We ran r²SCAN+rVV10 on the reaction Br* + H* → HBr(g) (recombinative desorption) at two top atoms that face each other across a trough (Ge-Br and Ge-H) on otherwise H-covered Ge(110) (1.36 nm² cell) (remark: this method missed its lab check on barriers; no saddle was found) and found that its forward reaction barrier, Ea,fwd is 2.56 eV and its energetic span δE, max(Ej − Ei) with state j after state i, desorption included is 2.56 eV. We ran r²SCAN+rVV10 on the reaction O-SbCl2* + H2S → O-SbCl(SH)* + HCl (co-reactant's ligand exchange; following O-H* + SbCl3 → O-SbCl2* + HCl; the grafted Sb is bonded to one O of the surface) on OH-terminated α-cristobalite SiO2(101), 4.9 single SiOH/nm² (cell cross-section 1.63 nm² parallel to the surface) (remark: this method missed its lab check on barriers; a higher saddle may lie on the way) and found that its activation energy from the adsorbed state is 0.66 eV, its relative energy of the transition state (zero = separated reactants) is 0.19 eV, its ΔE‡_rev (adsorbed products) is 0.19 eV and its energetic span δE, max(Ej − Ei) with state j after state i, desorption included is 0.79 eV. We ran rev-vdW-DF2//r²SCAN+rVV10 on the reaction Si-H* + Zr(NEtMe)4 → Si-Zr(NEtMe)3* + HNEtMe (ligand exchange on a hydrogen-ended surface) on Si(100)-(2×1), with one H on each dimer atom (1.18 nm² cell) (remark: not checked against measurements; crowded by its periodic images; the saddle covers only part of the step) and found that its activation energy from the adsorbed state is 0.46 eV, its transition state energy ETS referenced to the non-interacting reactants is -0.37 eV and its ΔE‡_rev (adsorbed products → TS) is 0.24 eV. We ran ωB97M-V//r²SCAN+rVV10 with a CCSD(T) cluster correction on the reaction N-H* + SbCl3 → N-SbCl2* + HCl (first ligand exchange) on β-Si3N4(0001) with 6.0 NH2 and 6.0 NH per nm² (1.50 nm² cell) (remark: r2SCAN+rVV10 missed its lab check on barriers; a higher saddle may lie on the way; no saddle was found) and found that its activation energy from the adsorbed state is 1.50 eV. When the ligand transfer O* + PF5 → O-PF4* + F*, which hands F to a top Mg atom (originally bonded to 5 O) on unpassivated MgO(100) surface (simulation cell with a 1.41 nm² cross-section parallel to the surface) is calculated with rev-vdW-DF2//r²SCAN+rVV10 (remark: not checked against measurements; a higher saddle may lie on the way; a lower path may exist; the saddle covers only part of the step; the saddle may be that of another motion), the activation energy from the adsorbed state is 2.27 eV and the apparent activation barrier relative to the separated reactants is -0.20 eV. We ran HSE06-D3(BJ)//r²SCAN+rVV10 on the etch step *Ga + *NH + HF(g) + H2O(g) → *Ga-F + *NH-H + H2O(g) (HF splitting its H-F bond over Ga and NH, with H2O as the proton's relay) on (10-10) surface of GaN with one NH2 bonded to each outermost gallium atom and one H to each outermost nitrogen atom (computational cell spanning 0.99 nm² in the surface plane) (remark: not checked against measurements; a lower path may exist) and found that its activation energy from the adsorbed state is 2.69 eV, its transition state energy ETS referenced to the free reactants is 1.24 eV and its ΔE‡_rev (adsorbed products → TS) is 0.28 eV. We ran RPBE//r²SCAN+rVV10 on the reaction O-H* + Sn(iPr)(NMe2)3 → O-Sn(iPr)(NMe2)2* + HNMe2 (first ligand exchange) on hydroxylated α-Al2O3(0001), with 15.3 bridging OH per nm² (1.37 nm² cell) (remark: r2SCAN+rVV10 missed its lab check on barriers; the saddle may be that of another motion) and found that its activation energy from the adsorbed state is 0.94 eV, its transition state energy ETS referenced to the non-interacting reactants is 1.60 eV and its ΔE‡_rev (adsorbed products → TS) is -0.26 eV. When the reaction H(g) + F* → HF(g) (abstraction by a radical) at a surface Si atom at a step's edge on otherwise H-passivated 4H-SiC(000-1) surface with bilayer-high steps (H* on an Si next to the site, 2.62 nm² cell) is calculated with r²SCAN+rVV10 (remark: this method missed its lab check on barriers), the activation energy from the adsorbed state is 1.56 eV, the relative energy of the transition state (zero = separated reactants) is 1.48 eV, the ΔE‡_rev (adsorbed products) is 1.18 eV and the energetic span δE, max(Ej − Ei) with state j after state i, desorption included is 1.56 eV. When the reaction AsH3(g) → AsH2* + H* (dissociative adsorption; AsH2 goes to the Ga atom and H to the Sb atom) at two bonded surface atoms (bare Ga and bare Sb) on GaSb(110) surface without adsorbates (cell cross-section 1.58 nm² parallel to the surface) is calculated with RPBE//r²SCAN+rVV10 (remark: r2SCAN+rVV10 missed its lab check on barriers), the activation energy from the adsorbed state is 0.99 eV, the relative energy of the transition state (zero = separated reactants) is 0.95 eV and the reverse barrier is 0.61 eV. We ran rev-vdW-DF2//r²SCAN+rVV10 on the etch step (*P)2(*PF)GaF → the surface without it + GaF(g) (GaF leaving; once the site has reacted with 1 F2) on unpassivated GaP(110) surface (simulation cell with a 1.25 nm² cross-section parallel to the surface) (remark: not checked against measurements; a spin crossing wasn't calculated; a structure isn't fully relaxed; it's only for a move to another site; its electronic state is in doubt; the saddle may be that of another motion) and found that its ΔE‡ is 2.64 eV and its barrier for the reverse step, starting from the adsorbed products is 1.17 eV. We ran HSE06-D3(BJ)//r²SCAN+rVV10 on the etch step SF6(g) → 2 F (each on 1 Si) + SF4 (on 1 Ge), where the SF4 is held only through its F, with no bond from its S to the surface (SF6 breaking its S-F bond) on Si0.5Ge0.5(100) p(2×2), clean, with buckled (asymmetric) dimers (computational cell spanning 1.22 nm² in the surface plane) (remark: not checked against measurements; one random arrangement of the alloy) and found that its activation energy from the adsorbed state is 0.74 eV, its transition state energy ETS referenced to the free reactants is 0.46 eV, its reverse barrier is 5.01 eV and its largest energy rise from any state to a later one on the reaction profile (overall barrier) is 0.74 eV. When the ligand transfer F* + SiCl3(CH3) → Cl* + SiFCl2(CH3), which hands Cl to a top Hf atom (originally bonded to 6 F) on amorphous HfF4 (simulation cell with a 1.39 nm² cross-section parallel to the surface) is calculated with RPBE//r²SCAN+rVV10 (remark: r2SCAN+rVV10 missed its lab check on barriers; one site of one small amorphous model), the activation energy from the adsorbed state is 0.76 eV, the apparent activation barrier relative to the separated reactants is 1.07 eV, the barrier for the reverse step, starting from the adsorbed products is 0.68 eV and the highest overall barrier between any state and a later state, with the desorption step counted is 1.07 eV. We ran HSE06-D3(BJ)//r²SCAN+rVV10 on the reaction O-H* + AlCl3 → O-AlCl2* + HCl (first ligand exchange) on hydroxylated wurtzite ZnO(10-10), with 3.0 terminal OH, 3.0 bridging OH and 3.0 H2O per nm² (1.34 nm² cell) (remark: r2SCAN+rVV10 missed its lab check on barriers; other bonds change too) and found that its energy barrier measured from an intermediate is 0.91 eV, its relative energy of the transition state (zero = separated reactants) is -2.13 eV, its reverse barrier height with respect to an intermediate is 0.90 eV and its energetic span δE, max(Ej − Ei) with state j after state i, desorption included is 1.16 eV.